[HSE06 ΔSCF on r²SCAN geometries] amorphous oxide with a metal composition of In:Ga:Zn = 1:3:6, O atom (neighbours Ga at 1.85 Å (which has 4 O), Ga at 1.86 Å (4 O), Zn at 1.95 Å (4 O); 3.64 Å from the defect) at an O vacancy holding two H (charge 0; as two H on metals; the missing O was bonded to 1 Ga and 3 Zn; nearest metals Ga at 1.6 Å, Zn at 2.1 Å, Zn at 2.2 Å, Zn at 2.7 Å and Zn at 3.4 Å) (remark: not checked against measurements; a learned potential made the glass): core-level O 1s binding-energy shift (relative to its element's mean in the defect-free film) = 0.37 eV
[HSE06 ΔSCF] amorphous SiO2 on an amorphous InGaZnO4 substrate (structural model 2), O atom (bonded to 2 Ga at 1.91 Å and 1 Sn at 2.02 Å; bonded to the added Sn; 4.0 Å into the amorphous InGaZnO4 from the interface) at Sn on Ga's site with added F (charge 0; 5.0 Å into the amorphous InGaZnO4 from the interface) in a stack (remark: atoms' shifts narrowly missed their lab check; one small model of the interface): core-level O 1s binding-energy shift (relative to the mean line inside the amorphous InGaZnO4 without the defect) = 0.58 eV
[HSE06 ΔSCF on r²SCAN geometries] amorphous In-Ga oxide (In:Ga = 3:1), O atom (neighbours Ga at 1.86 Å (which has 4 O), In at 2.05 Å (4 O), In at 2.37 Å (6 O); 2.42 Å from the defect) at an O vacancy (charge 0; the missing O was bonded to 2 In and 1 Ga; nearest metals In at 1.6 Å, Ga at 1.6 Å, In at 2.3 Å, In at 3.2 Å and Ga at 3.5 Å) (remark: not checked against measurements; a learned potential made the glass): core-level O 1s binding-energy shift (relative to its element's mean in the defect-free film) = 0.23 eV
[HSE06 ΔSCF on r²SCAN geometries] monoclinic HfO2 (space group P21/c), Nb on Hf's site next to a vacancy of Hf, charge -3, atom: O with 1 Nb at 1.85 Å and 1 Hf at 2.02 Å, 1.9 Å from the defect (remark: such values missed their lab check): core-level O 1s binding-energy shift (relative to the same site in the perfect crystal) = -0.77 eV, core-level O 1s binding-energy shift (relative to the mean over O's sites in the perfect crystal) = -1.03 eV
[LAK ΔSCF on r²SCAN geometries] amorphous InGaZnO4 with a low mass density of 5.53 g cm⁻³, O atom (neighbours Zn at 1.94 Å (which has 4 O), Zn at 2.13 Å (4 O), In at 2.14 Å (6 O), In at 2.22 Å (3 O); 2.91 Å from the defect) at an O vacancy with one H 2.6 Å away (charge -1; as H on metal; the missing O was bonded to 2 In and 1 Zn; the metals nearest to the vacant site are In at 1.5 Å, In at 1.9 Å, Zn at 3.3 Å, Zn at 3.4 Å and Zn at 3.5 Å) (remark: not checked against measurements; a learned potential made the glass; the structure isn't a minimum in HSE06; metals trap two of the electrons, and in HSE06 such forms are almost never as stable as charge +1; without the cell's charged background, about 0.2 eV higher per unit of positive charge): core-level O 1s binding-energy shift (relative to its element's mean in the defect-free film) = -0.06 eV
[HSE06 ΔSCF] amorphous InGa3Zn2O8 with an amorphous Al2O3 overlayer, O atom (bonded to 1 O at 1.46 Å and 2 Al at 1.87 to 1.90 Å; bonded to the added O; 3.4 Å into the amorphous Al2O3 from the interface) at interstitial O (charge 0; 2.9 Å into the amorphous Al2O3 from the interface) in a stack (remark: atoms' shifts narrowly missed their lab check; one small model of the interface; includes a wider rearrangement of the stack): core-level O 1s binding-energy shift (relative to the mean line inside the amorphous Al2O3 without the defect) = 2.16 eV
[HSE06 ΔSCF on r²SCAN+rVV10 geometries] hydroxylated wurtzite ZnO(0001) surface with 5.6 OH per nm² in bridge sites, O atom (in C9H21O3Ti; bonded to C and Ti, and to Zn of the surface) of the adsorbed product of the step O-H* + Ti(OiPr)4 → O-Ti(OiPr)3* + iPrOH, coverage = 0.92/nm2 (remark: not checked against measurements; the slab has an unscreened polarization field; the product may have lower forms): core-level O 1s binding-energy shift (relative to O bonded to C and Ti in gaseous Ti(OiPr)4) = -2.24 eV
[PBEsol ΔSCF on HSE06 geometries] amorphous SiO2 film on a β-Ga2O3(-201) substrate, O atom (bonded to 2 Si at 1.62 Å with an angle of 165°; 5.5 Å from the defect's centre; 4.3 Å into the amorphous SiO2 from the interface) at an O vacancy (charge 0; 1.3 Å into the amorphous SiO2 from the interface) in a stack (remark: atoms' shifts narrowly missed their lab check; one small model of the interface): core-level O 1s binding-energy shift (relative to the same atom without the defect) = -0.24 eV, initial-state part of the O 1s shift (relative to the same atom without the defect) = -0.25 eV, final-state (screening) part of the O 1s shift (relative to the same atom without the defect) = 0.01 eV
[HSE06 ΔSCF on r²SCAN+rVV10 geometries] hydroxylated hexagonal La2O3(0001), with 10.0 OH per nm², surface O atom (bonded to H and La, and to Al of the adsorbate; 1.1 Å above the adsorbate-free surface's top heavy atom) beside the adsorbed product of the step O-H* + O-AlMe(OiPr)* → (O)2Al(OiPr)* + CH4 (earlier: AlMe2(OiPr) monomer binds at O-H and loses Me as CH4), coverage 0.83 per nm² (remark: its lab check passed, but had no case like this; one of several forms of this termination; the surface is metastable, as it has a lower form; the substrate's O line converged slowly; the product may have lower forms; a little less sure, as it converged slowly): core-level O 1s binding-energy shift (relative to the substrate's own line) = 3.60 eV
[r²SCAN ΔSCF on HSE06 geometries] layer of (100)-oriented o-HfO2 with an amorphous SiO2 underlayer, O atom (bonded to 1 H at 0.96 Å, 1 Si at 1.67 Å and 1 Hf at 2.30 Å; bonded to the added H; 0.9 Å into the amorphous SiO2 from the interface) at interstitial H (charge +1; 1.4 Å into the amorphous SiO2 from the interface) in a stack (remark: atoms' shifts narrowly missed their lab check; one small model of the interface): core-level O 1s binding-energy shift (relative to the same atom without the defect) = 3.46 eV
[r²SCAN ΔSCF] amorphous In-Ga-Zn oxide (In:Ga:Zn = 1:4:1), O atom (of a hydroxyl; neighbours Ga at 2.03 Å (which has 5 O), In at 2.22 Å (6 O), In at 2.23 Å (5 O); H at 0.963 Å; 0.96 Å from the defect) at interstitial H (charge +1; as a hydroxyl; nearest metals Zn at 2.4 Å, Ga at 2.5 Å, Ga at 2.5 Å, In at 2.7 Å and In at 2.8 Å) (remark: a learned potential made the glass; without the cell's charged background, about 0.2 eV higher per unit of positive charge): core-level O 1s binding-energy shift (relative to its element's mean in the defect-free film) = 1.66 eV
[HSE06 ΔSCF on r²SCAN+rVV10 geometries] amorphous Si2N2O with 1.7 NH2, 3.4 OH and 3.4 NH per nm², O atom (bonded to C, and to Si of the surface; accepting an H bond from O) of intact adsorbed acetone, coverage 0.85 per nm² (remark: not checked against measurements; one small patch, and a learned potential made the glass; the surface is metastable, as it has a lower form): core-level O 1s binding-energy shift (relative to O bonded to C in gaseous acetone) = -0.93 eV
[HSE06 ΔSCF on r²SCAN geometries] monoclinic ZrO2, oxygen vacancy defect neighboring a scandium atom occupying a zirconium lattice site, charge -1, on the O site with 4 Zr at 2.15 to 2.27 Å, atom: O with 2 Zr at 2.03 to 2.12 Å and 1 Sc at 2.05 Å, 2.0 Å from the defect (remark: such values missed their lab check): core-level O 1s binding-energy shift (relative to the same site in the perfect crystal) = -0.47 eV, core-level O 1s binding-energy shift (relative to the mean over O's sites in the perfect crystal) = -0.72 eV
[r²SCAN ΔSCF] amorphous In-Ga-Zn oxide (In:Ga:Zn = 2:1:2), O atom (neighbours Ga at 1.84 Å (which has 4 O), Zn at 2.00 Å (4 O), Zn at 2.07 Å (3 O), Zn at 2.28 Å (4 O); 2.63 Å from the defect) at interstitial H (charge -1; as H on metal; nearest metals Zn at 1.7 Å, Zn at 1.7 Å, In at 3.2 Å, In at 3.2 Å and Zn at 3.5 Å) (remark: not checked against measurements; a learned potential made the glass; usually not the lowest form at this charge; without the cell's charged background, about 0.2 eV higher per unit of positive charge): core-level O 1s binding-energy shift (relative to its element's mean in the defect-free film) = -0.40 eV
[r²SCAN ΔSCF on HSE06 geometries] amorphous InGa3Zn2O8 with an amorphous HfO2 overlayer, O atom (bonded to 1 Ga at 1.79 Å and 2 Zn at 1.93 to 1.94 Å; 2.5 Å from the defect's centre; 0.5 Å into the amorphous InGa3Zn2O8 from the interface) at an O vacancy with added 2 F (charge 0; 2.4 Å into the amorphous InGa3Zn2O8 from the interface) in a stack (remark: atoms' shifts narrowly missed their lab check; one small model of the interface): core-level O 1s binding-energy shift (relative to the mean line inside the amorphous InGa3Zn2O8 without the defect) = -0.54 eV
[LAK ΔSCF on r²SCAN geometries] amorphous oxide with a metal composition of In:Ga:Zn = 5:1:6, O atom (neighbours Zn at 1.92 Å (which has 3 O), Zn at 1.94 Å (4 O), Zn at 2.00 Å (4 O), In at 2.10 Å (5 O); 3.43 Å from the defect) at interstitial H (charge -1; as H on metal; nearest metals Zn at 1.6 Å, Zn at 1.9 Å, In at 2.0 Å, Zn at 2.2 Å and In at 3.4 Å) (remark: not checked against measurements; a learned potential made the glass; usually not the lowest form at this charge; without the cell's charged background, about 0.2 eV higher per unit of positive charge): core-level O 1s binding-energy shift (relative to its element's mean in the defect-free film) = 0.82 eV